Formula, Space group, Case, Theory, Remark, Static relative permittivity
CFN, Pmmn, -, r2SCAN+D3(BJ), -, 3.2
CsH2O8P2Sc, P21/c, -, r2SCAN+D3(BJ), -, 7.6
Al4AsBP4, I-4, -, DFT (PBEsol), -, 11.5
KCaHgSb (potassium calcium mercury antimonide), P-43m, -, DFT (PBEsol), doubtful, 34.8
LuO4Sb, I41/amd, -, DFT (PBEsol), -, 13.0
CaC2, I4/mmm, at 6 GPa, DFT (PBEsol), -, 9.0
Ba2GaTaO6 (barium gallium tantalum oxide), Fm-3m, -, DFT (PBEsol), -, 27.3
KRhS2 (potassium rhodium sulfide), R3m, -, DFT (PBEsol), doubtful, 12.0
C6H28N6S6Sn2, P-1, -, DFT (PBEsol), -, 6.0
MgCd2Te3 (magnesium cadmium telluride), P3m1, -, DFT (PBEsol), doubtful, 10.3
NaC9H7O7, P-1, -0.5% uniaxial strain along [001], r2SCAN+D3(BJ), -, 4.4
ordered MgSe0.125Te0.875, Pmm2, -, DFT (PBEsol), -, 7.9